Calculated properties

At the DFT-r2SCAN level, AgAuF3 in P21/c shows a calculated min. direct gap of 1.12 eV and a calculated band gap with SOC of 0.98 eV. At the r²SCAN+U level, trigonal ZnMnSnF6 in No. 163 shows a slope of Eg versus pressure of -41.0 meV/GPa, a calculated volumetric deformation potential of the energy gap of 2.77 eV, a d(log moment)/d(log volume) of 0.00 and a bulk modulus B of 67.6 GPa. At the DFT-r2SCAN level, orthorhombic Ca7Sn2GeN2 in No. 65 shows an elastic constant C11 of 117 GPa, an elastic constant C12 of 27.1 GPa, an elastic constant C13 of 23.2 GPa, an elastic constant C22 of 92.7 GPa, an elastic constant C23 of 25.7 GPa and an elastic constant C33 of 114 GPa. According to DFT-r2SCAN, tetragonal CuZn2F6 in No. 136 has a mean atomic volume of 11.4 Å^3/atom.